Computed values

crystal & symmetry & system & theory & mean atomic volume [Å3/atom] \\
\hline
FrCs$_3$Br$_4$ (francium cesium bromide) & Cmmm & - & PBEsol & 47.3 \\
SnPb$_2$SeTe$_2$ & C2 & - & PET-OMAD-S (machine-learned potential) & 31.0 \\
Sn$_3$TeSe$_5$ & R3 & biaxially strained by -1.5% in the (0001) plane & rVV10 & 27.8 \\
IrNi$_2$InB (iridium nickel indium boride) & P4/mmm & - & HSE06 & 12.5 \\